DFT results

With r²SCAN+SOC, we obtain for Nb at the Sc position in ScCuIn [#194] (on 1 of 12 sublattice sites) (remark: doubtful: it includes the strain energy of another functional's geometry) a substitution energy of 1.24 eV.
Calculations on Ti2IrRhNi2Al2 [P-4m2] with v2-sregTM yield a density of states within about 0.4 eV of the Fermi level of 0.796 states/eV per atom.
With HISS, we obtain for MgTaIrZn [#216] a calculated smallest direct gap of 1.397 eV.
Calculations on V2MoAu [P4/mmm] with DFT-HSE06 yield a density of states within about 0.4 eV of the Fermi level of 0.799 states/eV per atom.
Calculations on a neutral interstitial O atom in Ru3PtNi3Ge4 [#156] (33-atom simulation cell) with HSE12s yield a density of states within about 0.4 eV of the Fermi level of 0.409 states/eV per atom.
Calculations on Si on a lattice site (11-fold site) in omega-phase titanium (on 1 of 36 sublattice sites) with DFT-PBEsol yield a substitution energy of -1.25 eV.
With DFT-PBEsol, we obtain for Lu substituting for Sn in L12 Ni3Sn [Pm-3m] (1 in 8) a substitution energy of -0.23 eV.
With DFT (LDA), we obtain for Li3Al2GaO6 [#12] a hole mass (harmonic mean over directions) of 1.331 m_e.
With DFT-HSE06, we obtain for LiTlSSe [#24] a lattice constant a of 5.806 Å, a lattice constant b of 5.945 Å and a lattice constant c of 11.75 Å.
With r²SCAN+SOC, we obtain for a neutral vacant Te site (site 3 of 4) in a sheet of rhenium ditelluride (36-atom cell, Te-rich growth conditions) (remark: doubtful: it includes the strain energy of another functional's geometry) a formation energy of 2.31 eV.
With DFT (LDA), we obtain for Si at the Ge position in germanium(IV) selenide [#122] (on 1 of 16 sublattice sites) (remark: doubtful: it includes the strain energy of another functional's geometry) a substitution energy of -0.56 eV.
Calculations on a neutral vacant S site (site 5 of 5) in ordered SnPtS2.5Se1.5 [#6] (pure-element reservoirs, 24-atom supercell) with HSE06+D3(BJ) (remark: doubtful: it includes the strain energy of another functional's geometry) yield a formation energy of 2.64 eV.
Calculations on a neutral vacant S site (site 2 of 3) in ordered MoVS1.5Te2.5 [#156] (36-atom simulation cell) with HSE12 yield a net spin moment of the cell of 8.045 μB and a largest spin moment on one atom of 1.926 μB.
With DFT-r2SCAN, we obtain for In at the Zn position in Au2ZnAt4 [#111] (on 1 of 4 sublattice sites) a lattice constant a of 6.608 Å, a lattice constant c of 6.220 Å, a mean distance from the doped site to its 4 nearest neighbours of 3.094 Å and a change in volume per atom of 1.828 %.
With SCAN+rVV10, we obtain for a (001)-oriented calcium metagermanate perovskite surface [#62] (7.9 Å thick film) (remark: doubtful: it includes the strain energy of another functional's geometry) a surface energy of 1.53 J/m².
Calculations on ordered Sn0.25Ge0.75S1.5Se0.25Te0.25 [#160] with DFT-PBEsol yield an energy of mixing from Sn4S6SeTe and Ge4S6SeTe in the R3m structure of 7.539 meV/atom.